Computed values

| Crystal | Symmetry | System | Theory | Remark | Result |
|---|---|---|---|---|---|
| an adlayer of CN on Al-terminated θ-CuAl2(001) | - | 1.46 nm² cell | rev-vdW-DF2 | - | work function for an areal density of 0.7 adsorbates per nm² 4.07 eV; Δq<sub>Bader</sub> per adsorbate (mean, negative for electron gain) at 0.7 nm⁻² -1.13 e; work function for an areal density of 2.7 adsorbates per nm² 4.41 eV; Δq<sub>Bader</sub> per adsorbate (mean, negative for electron gain) at 2.7 nm⁻² -1.11 e |
| bare Mo(110) | - | surface Mo atom (bonded to 10 Mo, and to Cl of the adsorbate; level with the adsorbate-free surface's top heavy atom; one of 4 alike) beside intact adsorbed HfCp2Cl2, coverage 0.89 per nm² | PBEsol ΔSCF on r2SCAN+rVV10 geometries | its lab check passed, but had no case like this; at best metastable, as a reacted form is lower | binding energy E<sub>b</sub> of the molybdenum 3d5/2 level with respect to the Fermi energy after calibration to one experimental line 227.68 eV; ΔE<sub>B</sub>(Mo 3d5/2) relative to the substrate line -0.21 eV |
| C | Fd-3m | Sc on C's site, charge -1, no free-carrier scattering, 1e20 defects/cm³ | HSE06 (partly with r2SCAN force constants) + T-matrix and Boltzmann transport | the same calculation in r2SCAN missed its lab check on dopants that give free carriers; may not be converged in the phonon mesh; from a small supercell, whose images affect the defect strongly | lattice thermal conductivity at 300 K with defect scattering from the mass difference only 847 W m⁻¹ K⁻¹; κ<sub>lat</sub> at 300 K with the defect modeled as a pure force-constant perturbation 551 W m⁻¹ K⁻¹ |
| (2×2)-O_hcp/Ru(0001) at θ_O = 0.25 | - | F atom (bonded to 2 Ru of the surface) of reacted CF2 (split into CF (on Ru) and F (on Ru)), surface concentration Γ = 0.99 nm⁻² | RPBE ΔSCF on r2SCAN+rVV10 geometries | not checked against measurements; other products may be lower | F 1s binding energy shift relative to F bonded to C in gas-phase CF<sub>2</sub> (work function of the adsorbate-free surface added) -7.47 eV |
| gaseous AlMeCl⁺ | - | singlet, cation of: chloro(methyl)aluminium | ωB97X-D3(BJ) | - | R_Al–C 1.901 Å; R_Al–Cl 2.006 Å; θ(C–Al–Cl) 180 ° |
| monoclinic hafnium oxide | - | tungsten-for-hafnium substitution (W<sub>Hf</sub>), spin-polarized, total moment 1 μB at charge state +1 and 2 μB at charge state 0 | HISS | the host also self-traps holes; from an extrapolated curve; such barriers missed their lab check, and real ones can be far lower | classical activation energy for hole capture at charge 0, from the CC diagram 2.28 eV |
| t-HfO<sub>2</sub>:Lu (P42/nmc) with 6.25% Lu on the cation sublattice and 1.56% charge-compensating V_O on the O sublattice | - | zero pressure, one Hf<sub>30</sub>Lu<sub>2</sub>O<sub>63</sub> SQS | GGA-PBEsol | the same calculation in r2SCAN+rVV10 missed its lab check | energy above the polar orthorhombic phase (Pca2_1) 43.1 meV per formula unit |
| dissociation of adsorbed SiH<sub>3</sub>Br into adsorbed SiH<sub>2</sub>Br and H on W(110) | - | - | harmonic transition-state theory on optB88-vdW//rev-vdW-DF2 | the same calculation in rev-vdW-DF2 missed its lab check on barriers; it probably has a faster way to split | log10 of the forward rate constant in s⁻¹ at 200 °C 12.9; log10 of the forward rate constant in s⁻¹ at 300 °C 12.9; log10 of the forward rate constant in s⁻¹ at 400 °C 12.9; log10 k<sub>b</sub> (s⁻¹ per site, unit coverages) at 300 °C 9.4; log10 of the probability of reaction per surface impingement from the gas at 300 °C 0.0 |
| niobium phosphide | I4<sub>1</sub>md, tetragonal | unsupported 0.67-nm-thick nanosheet with (100) faces, made, 4 monolayers, 300 K, transport along [010] | PBEsol + non-self-consistent spin-orbit coupling on rescaled r2SCAN geometries | not checked against measurements | ballistic conductance normalised to width 4.07 G₀/nm; ballistic conductance per unit cross-sectional area 0.475 ×10¹⁵ S/m²; Sharvin conductance per unit area relative to the bulk value 8.15; ratio of electrical conductivity to that of the bulk for a common constant relaxation time 4.95 |
| PZT 50/50 | R3m, rhombohedral | carbon in an interstitial position (C<sub>i</sub>) | DD-RSH-CAM | a lower state may be missing; this method missed its lab check | (4+/2−) CTL above the VBM 3.00 eV; (4+/2−) CTL below the CBM 1.39 eV |
| HfSiO4 | I41/amd | Sb on Hf's site, in its lowest form at each charge | DD-r2SCAN | not checked against measurements | (1+/1−) CTL above the VBM 4.21 eV; pressure coefficient of the (+1/-1) transition level relative to the valence band maximum 51 meV/GPa; ∂(E<sub>CBM</sub> − ε(+1/-1))/∂P -26 meV/GPa |
| zinc-blende GaAs | F-43m | Sb on Ga's site | HSE | - | ZPL (h⁺ capture at q = +1) 0.78 eV; reorganisation energy λ for hole capture by a centre of charge +1 0.27 eV; ⟨ħω⟩ (h⁺ capture, initial q = +1) 24 meV; lower bound on the electron–phonon coupling strength (Huang–Rhys S) for hole capture at defect charge +1 11.3; crossing-point barrier for nonradiative multiphonon hole capture by the center in charge state +1 0.24 eV; E<sub>em</sub> (radiative h⁺ capture, initial charge +1) 0.51 eV |